Calculated properties

We ran PET-OMAD-S (machine-learned potential) on the Nb_Mo defect (next to 1 Mo and 7 Ta) in Mo3Ta4 [No. 160] (substitution level 1/12) and found that its substitutional energy is 0.40 eV. When the Si_N defect (site 1 of 4) in Ti5HfN4O6 [No. 8] (substitution level 1/12) is calculated with r²SCAN+D3(BJ)-ATM, the substitutional energy is 6.12 eV. When In substituting for Cd in α-Cs2CdI4 [P21/m] (1 in 4) is calculated with MACE-MPA-0 (machine-learned potential) (remark: doubtful: it relaxed to a cell whose proportions differ from the given one's by over 8%), the substitutional energy is 0.75 eV. We ran vdW-DF-cx on the Bi_Si defect in Pd13Si2 [No. 2] (substitution level 1/4) (remark: doubtful: it includes the strain energy of another functional's geometry) and found that its substitutional energy is 1.92 eV. We ran WC on the W_V defect in V6HfGe6 [No. 191] (substitution level 1/18) (remark: doubtful: it includes the strain energy of another functional's geometry) and found that its substitutional energy is 1.04 eV. We ran PBEsol on the C_N defect (next to 4 Al) in Al3Ga4N3P4 [No. 8] (substitution level 1/9) and found that its substitutional energy is 2.24 eV. When the Cu_Zn defect in ZnBa2NAs [No. 11] (substitution level 1/8) is calculated with r2SCAN (remark: doubtful), the substitutional energy is 1.02 eV. We ran PBEsol on the Nb_Ti defect in PdTiMg [No. 129] (substitution level 1/8) and found that its substitutional energy is 0.41 eV. When the Be_Ga defect in TlSe-type GaInTe2 [No. 140] (substitution level 1/8) is calculated with r2SCAN, the substitutional energy is 0.54 eV. We ran PBEsol on Sn substituting for Ga (site 2 of 3) in Ca2Pd3AuGa4 [C222] (1 in 12) and found that its substitutional energy is 0.12 eV. When the Hf_Ti defect in Heusler AlCu2Ti (substitution level 1/8) is calculated with HSE06, the substitutional energy is -0.06 eV. We ran r²SCAN+rVV10 on the Au_Cu defect in stannite SnCdCu2S4 (substitution level 1/8) and found that its substitutional energy is 0.97 eV.